Simulation summary

We ran r2SCAN+rVV10 on the reaction F* + RuO4 → RuO4F* (bound by one of its O in the place of that F) on amorphous SiO2 surface with 4.1 F atoms per nm² (surface cell area 1.45 nm²) (remark: one patch of a glass that a learned potential made; the saddle may be that of another motion; the slab has a lower form) and found that its dTS(Ru–F) of the bond formed in the reaction is 1.94 Å, its dTS(O–Si) of the bond formed in the reaction is 1.63 Å, its dTS(F–Si) of the bond cleaved in the reaction is 2.57 Å and its TS imaginary frequency (lower bound) is 27 1/cm.
When the reaction F* + RuO4 → RuO4F* (bound by one of its O in the place of that F) on amorphous HfO2 surface with 6.7 F atoms per nm² (surface cell area 1.19 nm²) is calculated with r2SCAN+rVV10 (remark: one patch of a glass that a learned potential made; the slab has a lower form), the dTS(Ru–F) of the bond formed in the reaction is 2.30 Å, the dTS(O–Hf) of the bond formed in the reaction is 2.15 Å, the dTS(F–Hf) of the bond cleaved in the reaction is 2.66 Å, the TS imaginary frequency (lower bound) is 101 1/cm and the zero-point vibrational energy (ZPVE) correction to the transition-state energy vs separated reactants is 0.02 eV.
We ran r2SCAN+rVV10 on the reaction F* + RuO4 → RuO4F* (bound by one of its O in the place of that F) on amorphous Al2O3 with 7.2 F per nm² (1.11 nm² cell) (remark: one patch of a glass that a learned potential made; the slab has a lower form) and found that its dTS(Ru–F) of the bond formed in the reaction is 2.47 Å, its dTS(O–Al) of the bond formed in the reaction is 1.89 Å, its dTS(F–Al) of the bond cleaved in the reaction is 2.23 Å, its TS imaginary frequency (lower bound) is 127 1/cm and its zero-point vibrational energy (ZPVE) correction to the transition-state energy vs separated reactants is 0.02 eV.